First-principles data

BiNSe$_{2}$F$_{6}$ (Cmmm, #65) / HSE06+D3 (remark: doubtful: two programs disagree under rev-vdW-DF2) / unit cell dimension a 7.714 Å / unit-cell edge length b 8.127 Å